First-principles data

- zinc-blende CdS [F-43m], F on S's site: DFT-r2SCAN Bader charge on F for defect charge state q = +1 -0.79 e
- amorphous In-Ga-Zn-O (In:Ga:Zn = 1:3:6), Zn atom (bonded to 5 O; 3.47 Å from the defect) at interstitial H (charge -1; as H on metal; nearest metals Zn at 1.7 Å, Zn at 1.7 Å, Ga at 2.6 Å, Zn at 2.7 Å and Ga at 3.0 Å): HSE06 on r2SCAN geometries (remark: such values missed their lab check; a learned potential made the glass; usually not the lowest form at this charge) ⁶⁷Zn quadrupolar coupling constant C_Q -20.1 MHz
- reaction MoCl5(g) + 5/2 chd(g) → Mo(s) + 5/2 C6H6(g) + 5 HCl(g), chd: 1,3-cyclohexadiene: CCSD(T) with measured sublimation enthalpies reaction enthalpy at 298 K -1.56 eV
- otherwise H-covered Si(001)-2×1, band of the twist of SiH2 bonded to two Si (one mode per cell) at the reacting site before the step Cl* + H* → HCl(g) (with both atoms from the first of two neighbouring top atoms that aren't dimerised (SiH-Cl and SiH-H); each site atom also has an outer H), 2.4 nm² cell: r2SCAN+rVV10 (remark: not checked against measurements; this method's intensities are noisy on Si and Ge, and weak ones by twofold or more) IR intensity per cell from the dynamic dipole normal to the surface 0.4 km/mol
- clean Ru(0001), reaction HfCp(OMe)3 → Hf(C5H5)(OMe)2* + OMe* (HfCp(OMe)3 = (cyclopentadienyl)trimethoxohafnium) at a full inhibitor layer of butanethiol (bound by BuSH → C4H9S* + ½ H2; 5.7 per nm²), less one molecule per cell,, lateral cell area: 1.57 nm²: optB88-vdW//r2SCAN+rVV10 (remark: not checked against measurements; from a constrained structure, not a true saddle) transition-state energy relative to the separated reactants 2.80 eV, activation energy from the adsorbed state 3.73 eV, inhibitor-induced shift in transition-state energy (inhibited minus uninhibited surface, each at its best site) 4.72 eV
- HfO4Zr [P2_1, No. 4], substitutional Sb on the Hf site, ordered alloy: DD-RSH-CAM (remark: this method missed its lab check) (-/+) CTL above the VBM 3.99 eV, (-/+) CTL below the CBM 2.75 eV
- wurtzite GaN doped with 33.3% Y on the cation sites, σ = 0, monodomain, single SQS configuration, Ga32Y16N48: DFT-PBEsol (remark: not checked against measurements) elastic constant C11 226 GPa, elastic constant C12 123 GPa, elastic constant C13 114 GPa, elastic constant C33 202 GPa, elastic constant C44 59 GPa
- H2O2 + Si(GeH3)(OSiH3)3 → H2O + Si(OGeH3)(OSiH3)3 (in water), non-ionized species at 1 mol·L⁻¹ in pure water, solvent not modeled explicitly: PBE0-D3(BJ)/SMD//B3LYP-D4 (remark: checked against only a few measurements) Gibbs free energy of reaction at 25 °C -453.6 kJ mol⁻¹